DFT results

| Compound | Space group | Case | Functional | Result |
|---|---|---|---|---|
| tetragonal NaCdSi | P4/nmm, #129 | - | PET-MAD-S 1.6 (machine-learned potential) | frequency of the lowest Γ-point optical mode (negative values denote imaginary frequencies) 76.24 cm⁻¹ |
| 2H-AlN | - | biaxial ε∥ = -1%, (0001) plane | r2SCAN+rVV10 | hole effective mass (harmonic mean over directions) 0.694 m_0; ΔE vs. the undeformed cell 3.416 meV/atom; average of the two in-plane principal stresses (tension taken as positive) -5.150 GPa |
| trigonal InGaP2 | P3m1, #156 | - | PET-OMAD-S (machine-learned potential) | VRH shear modulus G 34.54 GPa; Hill-averaged Young's modulus 88.88 GPa; elastic constant C11 114.9 GPa; elastic constant C12 49.76 GPa; elastic constant C13 36.87 GPa; elastic constant C33 149.2 GPa |
| tetragonal BaO2 | I4/mmm, #139 | biaxial ε∥ = +2.4%, (001) plane | GGA-PBE | calculated direct band gap 2.227 eV |